Computed values

* Al(C2H5)2I* → Al(C2H5)I* + C2H5* on the Al/Cu-terminated η2-CuAl(001) surface, indexed with b < c < a: optB88-vdW//rev-vdW-DF2 (remark: the same calculation in rev-vdW-DF2 missed its lab check) activation barrier from the adsorbed reactant 0.12 eV, energy of the transition state relative to the gas-phase reactant -1.86 eV
* monoclinic HfO2 (space group P21/c), S on O's site next to Ti on Hf's site, charge -1, spin 1/2, on the O site with 3 Hf at a mean 2.08 Å, about C1 symmetry, nucleus: S with 1 Ti at 2.31 Å and 2 Hf at 2.40 to 2.49 Å, part of the defect, 2.31 Å from the atom with the most spin: DD-PBE0 on HSE06 geometries quadrupole coupling eQVzz/h of ³³S -4.53 MHz, net spin on the atom (in its Voronoi cell) 0.012 electrons